* h-BN (space group P63/mmc), C on B's site next to O on N's site, at the measured lattice, charge 0: DFT (r2SCAN) (remark: such values missed their lab check, which had only other elements) B 1s core-electron binding energy shift ΔCEBE referenced to defect-free bulk (initial-state model, mean of 2 atoms at a distance of 1.9 Å from the defect centre) 0.73 eV, B 1s core-electron binding energy shift ΔCEBE referenced to defect-free bulk (initial-state model, mean of 2 atoms at a distance of 2.6 Å from the defect centre) 0.46 eV, initial-state ΔBE(B 1s) vs. defect-free crystal (single atom at r = 3.2 Å from defect center) 0.08 eV, initial-state ΔBE(B 1s) vs. defect-free crystal (single atom at r = 3.3 Å from defect center) 0.08 eV, initial-state ΔBE(B 1s) vs. defect-free crystal (single atom at r = 3.4 Å from defect center) -0.02 eV, initial-state ΔBE(B 1s) vs. defect-free crystal (single atom at r = 3.6 Å from defect center) 0.00 eV